ZnO, substitutional C on the O site, charge -1, Cs symmetry, local vibrational mode: the highest of 3, mainly a stretch of Zn-C by RPBE at r²SCAN's lattice (remark: its lab check passed, but had no case like this) => harmonic vibrational wavenumber 648 1/cm
bare W(110), reaction [C2H5O]* + HfCp(NMe2)3 → NMe2* + [C2H5O]Hf(C5H5)(NMe2)2 (HfCp(NMe2)3 = (cyclopentadienyl)tris(dimethylamido)hafnium) at a full inhibitor layer of ethanol (bound by EtOH → C2H5O* + ½ H2; 6.7 per nm²), less one molecule per cell,, 1.48 nm² cell, gas at 10 Pa by transition-state theory on optB88-vdW//r²SCAN+rVV10 (remark: not checked against measurements; a structure isn't fully relaxed; from a constrained structure, not a true saddle; its electronic state is in doubt; the final products' energy is unknown; the reference layer relaxed to a lower form; with estimated vibrations) => base-10 logarithm of the per-site net rate in s⁻¹ at 150 °C, assuming no competing reactions -46.0, base-10 logarithm of the per-site net rate in s⁻¹ at 250 °C, assuming no competing reactions -38.6, base-10 logarithm of the per-site net rate in s⁻¹ at 350 °C, assuming no competing reactions -33.5
gas-phase reaction YBr → Y + Br by a collision-limit estimate on CCSD(T)//PBE0-D3(BJ) (remark: not checked against measurements; the program warned about an electronic state) => log10(k∞,max/s⁻¹) at 200 °C -34.3, log10(k∞,max/s⁻¹) at 300 °C -25.7, log10(k∞,max/s⁻¹) at 400 °C -19.7
Mo(110) (clean surface), Cl atom (in Cl4Ta; bonded to Ta, and to 2 Mo of the surface; one of 2 alike) of the adsorbed product of the step TaCl5 → TaCl4* + Cl*, adsorption density 0.89 nm⁻² by PBEsol ΔSCF on r²SCAN+rVV10 geometries (remark: not checked against measurements; the product may have lower forms) => Cl 2p3/2 binding energy shift relative to the average over inequivalent Cl atoms bonded to Ta in gas-phase TaCl5, with the adsorbate-free surface's work function added -1.96 eV
α-cristobalite SiO2(101) with 4.9 Q³ silanols/nm², adsorbed product of the step O-Hf(NEtMe)2(OH)* + H2O → O-Hf(NEtMe)(OH)2* + HNEtMe (earlier: Hf(NEtMe)4 binds at O-H and loses NEtMe as HNEtMe, then H2O replaces the grafted group's NEtMe with OH, releasing HNEtMe), adsorption density 0.61 nm⁻² by r²SCAN on r²SCAN+rVV10 geometries (remark: the product may have lower forms) => vacuum level (VL) shift due to the adsorbate, referenced to the adsorbate-free surface -0.56 eV
the reaction AlCl* + H* → Al* + HCl* on Al-terminated θ-CuAl2(001) by harmonic transition-state theory on optB88-vdW//rev-vdW-DF2 (remark: the same calculation in rev-vdW-DF2 missed its lab check on barriers; only an estimate, as no saddle converged) => base-10 logarithm of the per-site forward rate constant in s⁻¹ at 200 °C and unit coverages -0.4, base-10 logarithm of the per-site forward rate constant in s⁻¹ at 300 °C and unit coverages 2.2, base-10 logarithm of the per-site forward rate constant in s⁻¹ at 400 °C and unit coverages 4.0, log10 of the backward rate constant in site⁻¹ s⁻¹ at 300 °C and unit coverages 13.1
amorphous InGaZnO4, Ga atom (with a share of the trapped electrons; neighbours O at 1.85, 1.86 and 1.93 Å; nearest metal Zn at 2.50 Å; 2.21 Å from the defect) at interstitial H (charge -1; as a hydroxyl; nearest metals Ga at 2.2 Å, Zn at 2.3 Å, Ga at 2.7 Å, Ga at 2.7 Å and In at 3.0 Å) by HSE06 on r²SCAN geometries (remark: such values missed their lab check; a learned potential made the glass; metals trap two of the electrons, and in HSE06 such forms are almost never as stable as charge +1) => ⁷¹Ga NMR quadrupolar coupling parameter C_Q 7.5 MHz, ηQ 0.54
beta-SiC, substitutional W on the C site, q = +2, W relaxed off-site, no electron–phonon scattering, defect density 1e20 cm⁻³ by r²SCAN + T-matrix and Boltzmann transport (remark: this method missed its lab check on dopants that give free carriers; the defect's scattering is probably a little low; may not be converged in the phonon mesh) => LTC at room temperature with a 20 nm boundary MFP 25.6 W/mK, LTC at room temperature with a 100 nm boundary MFP 47.8 W/mK, LTC at room temperature with a 1000 nm boundary MFP 67.0 W/mK
amorphous indium zinc oxide with an atomic In:Zn ratio of 1:2, Zn atom (neighbours O at 1.91, 1.94 and 1.94 Å; nearest metal In at 2.99 Å; 2.21 Å from the defect) at an O vacancy (charge +1; the missing O was bonded to 2 In and 2 Zn; nearest metals In at 1.7 Å, Zn at 2.2 Å, Zn at 2.5 Å, In at 2.6 Å and Zn at 2.9 Å) by LAK on r²SCAN geometries (remark: not checked against measurements; a learned potential made the glass; it may ionize in a larger cell; the isotropic part lacks core polarization; this form is never the stable one in HSE06) => A_iso(⁶⁷Zn) 45.2 MHz, smallest-magnitude principal component of the zinc-67 hyperfine interaction 36.1 MHz, principal value of A(⁶⁷Zn) with the second-largest magnitude 40.0 MHz, principal ⁶⁷Zn hyperfine coupling constant of largest magnitude 59.5 MHz
Si, substitutional Mn, charge -1, spin 2, about Cs symmetry, nucleus: Si with 4 Si at 2.32 to 2.36 Å, 3.92 Å from the atom with the most spin, mean of 2 alike by DD-PBE0 on HSE06 geometries (remark: may be spin-contaminated) => net spin within the atom's Voronoi cell 0.019 electrons
GaAs, substitutional Cu on the Ga site, -2 charge state, 1 × 10²⁰ defects per cm³, excluding phonon scattering by free carriers by r²SCAN + T-matrix and Boltzmann transport (remark: this method missed its lab check on dopants that give free carriers; the defect's scattering is probably a little low; the change in the bonds probably reaches beyond the atoms calculated) => mean defect-induced phonon scattering rate at 0.5 THz 0.0090 ns⁻¹, mean defect-induced phonon scattering rate at 1 THz 0.18 ns⁻¹, mean defect-induced phonon scattering rate at 1.5 THz 1.6 ns⁻¹, mean defect-induced phonon scattering rate at 2 THz 8.8 ns⁻¹, mean defect-induced phonon scattering rate at 3 THz 25 ns⁻¹, mean defect-induced phonon scattering rate at 4 THz 1.3 ns⁻¹
van der Waals stack of two oppositely oriented HfS2 monolayers in the AbC AcB arrangement, vertical pressure Pz = 2 GPa, site labels in bottom-up order, uppercase anions by DFT-LDA (remark: not checked against measurements) => VBM relative to the vacuum level above -6.317 eV, E_CBM w.r.t. the vacuum above the top surface -5.445 eV
amorphous In-Ga-Zn oxide (In:Ga:Zn = 1:3:2), Ga atom (bonded to 4 O at 1.84 to 1.87 Å), defect-free, quenched sample 3 by r2SCAN meta-GGA (remark: such values missed their lab check; a learned potential made the glass; the sign means little, as η is near 1) => ⁷¹Ga NMR quadrupolar coupling parameter C_Q -7.8 MHz, ηQ 0.94
SiBrI* decomposition to SiI* + Br* on the Si termination of C49-TiSi2(021) in the a < c < b cell setting by optB88-vdW//rev-vdW-DF2 (remark: the same calculation in rev-vdW-DF2 missed its lab check; the surface itself rearranges) => activation energy from the adsorbed reactant 0.15 eV
the aqueous equilibrium [Sb(OH)3] + C2H8O7P2 ⇌ [Sb(C2H6O7P2)(OH)(H2O)2], ligand, in any protonation state: 1-hydroxyethane-1,1-diphosphonate by r²SCAN-D4/SMD//B3LYP-D4 with 12 explicit outer waters (remark: not checked against measurements, and ωB97M-V/SMD's mean absolute error on binding constants is 1.8 log units) => logarithmic equilibrium constant log K at 25 °C 2.9
diamond (C), O-vacancy pair (O_{C}–v_{C}), charge 0, spin 1, about C3v symmetry, nucleus: C with 4 C at 1.50 to 1.56 Å, 1.5 Å from the atom with the most spin, mean of 6 alike by DD-PBE0 on HSE06 geometries => ¹³C Fermi contact term a -6.26 MHz, b(¹³C) (where A∥ = a + 2b) 1.12 MHz, net spin within the atom's Voronoi cell 0.005 electrons
5-atom cobalt cluster on oxygen-covered Ru(0001) (1/4 monolayer, hcp hollows, 2×2), lowest-energy flat-lying configuration by r²SCAN+rVV10 (remark: the slab's magnetism may be an artefact) => shortest intracluster Co–Co distance 2.30 Å, distance to the nearest surface O atom 1.96 Å, Q_Bader of the cluster 1.37 e, Σm_Hirshfeld over the cluster atoms (spin only) 10.2 Bohr magnetons, adhesion energy relative to the free cluster frozen in its supported geometry (positive = bound) 10.45 eV
cubic Y2O3 in #206, vacancy-vacancy pair (v_{O}–v_{O}), charge -1, spin 1/2, about C2 symmetry, nucleus: O with 4 Y at 2.22 to 2.32 Å, 4.58 Å from the atom with the most spin, mean of 2 alike by r²SCAN on HSE06 geometries => nuclear quadrupole coupling constant of ¹⁷O -0.72 MHz, net spin within the atom's Voronoi cell 0.018 electrons
CH2CHNH adsorbate on the Al/Ni-terminated NiAl(110) facet by rev-vdW-DF2 => r(N–H) within the adsorbate 1.03 Å
a single Cu adatom on one layer of pseudomorphic Pd on Cu(111) by RPBE (remark: the same calculation in r2SCAN+rVV10 missed its lab check on metal adatoms; the adatom is metastable, as it's lower once it enters or rearranges the surface; the adatom is partly embedded, or the surface buckles under it; the added element's arrangement is assumed) => E_ads (vs. isolated atom, negative = bound) -2.125 eV
reaction [Ge(H2O)4]²⁺ + Cl⁻ ⇌ [GeCl(H2O)2]⁺ + 2 H2O in aqueous solution by PBE0-D3(BJ)/SMD//B3LYP-D4 with no outer waters (remark: the same calculation in ωB97M-V/SMD missed its lab check; the method's mean absolute error on like measurements is 8.8 log units) => log10 K_assoc at T = 25 °C 16.1
HCl-induced Ti–O bond scission in Ti(OH)3-OSi(OH)3 (a cluster representing titanium silicate) in water, with 3 extra waters treated explicitly, 1 mol L⁻¹ preassembled etchant, metal first coordinates the incoming group by ωB97M-V/SMD//B3LYP-D4 (remark: this method missed its lab check; the metal has fewer neighbors than in many solids, so may react far more easily than its film; the metal may hold too few waters; ωB97M-V's barriers on metals are below measured ones; forms with a further bridge, which can be much lower, were left out) => ΔG‡(25 °C, largest rise from reactants or any earlier minimum) 42.1 kJ/mol, log10 of the reaction rate per bond in 1/s from the Eyring equation at 25 °C with the preassociated etchant complex at 1 M 5.4
gas-phase reaction P(SMe)3 → P(SMe)2 + SMe by a collision-limit estimate on ωB97M-V//PBE0-D3(BJ) (remark: not checked against measurements) => log10(k∞,max/s⁻¹) at 200 °C -9.3, log10(k∞,max/s⁻¹) at 300 °C -4.3, log10(k∞,max/s⁻¹) at 400 °C -0.9
I atom transfer from adsorbed SiBr2I2 to the Si-terminated (112) surface of tetragonal MoSi2, leaving SiBr2I* by r²SCAN+rVV10//rev-vdW-DF2 (remark: the same calculation in rev-vdW-DF2 missed its lab check) => transition-state energy relative to the gas-phase reactant -1.15 eV